DFT results

When CdGe2SiTe5 (space group P3m1) is calculated with rev-vdW-DF2, the electronic density of states near the Fermi level (within about 0.2 eV) is 0.604 states/eV per atom.
When HfSi8Ti7 (space group Pm) (+1% uniaxial strain parallel to [010]) is calculated with RPBE, the electronic density of states near the Fermi level (within about 0.4 eV) is 0.403 states/eV per atom.
We ran DFT-r2SCAN on Al3As3In2P2 (space group R3m) (under 4 GPa) and found that its lattice parameter along the a axis is 4.007 Å, its lattice constant c is 49.28 Å, its density is 4.342 g cm⁻³, its ⟨dNN⟩ is 2.423 Å, its d_min(As–first shell) is 2.400 Å and its distance from arsenic to the furthest atom in its first coordination sphere is 2.595 Å.
We ran DFT-PBE on cubic perovskite AlO3Y and found that its calculated bandgap energy is 2.8 eV.